{"compound": "Al2Pt", "space_group": "Fm-3m, No. 225", "system": "CaF2 prototype, tensile axis ∥ [211], all other σij = 0", "method": "r²SCAN", "remark": "past the first instability in r2SCAN", "distance between the Al-Al neighbours that the load stretches most (at 7.5% tensile strain) [Å]": 3.282, "distance between the Al-Al neighbours that the load stretches most (at 8.1% tensile strain) [Å]": 3.334, "distance between the Al-Al neighbours that the load stretches most (at 8.8% tensile strain) [Å]": 3.410, "distance between the Al-Al neighbours that the load stretches most (at 10% tensile strain) [Å]": 3.714}